We ran r2SCAN on Ga3BSb4 (space group R3m) and found that its mass per unit volume is 5.618 g cm⁻³, its avg. NN distance rNN is 2.510 angstrom, its a is 4.187 angstrom, its cell length c is 41.29 angstrom and its average distance from the Sb site to its first coordination shell is 2.565 angstrom.
When CsNaAg2Se2 (space group P-3m1) is calculated with PET-OMAD-S (machine-learned potential) (remark: without LO-TO splitting), the highest-frequency Γ mode without LO–TO splitting is 170 cm-1.
We ran HSE06 on NaIBr6 (space group R-3) and found that its me* is 3.02 m₀.
When ZrGeO4 (space group Cmmm) (-2.25% biaxial strain in the (010) plane, other dimensions held) is calculated with revM11, the computed lowest direct bandgap is 9.213 eV.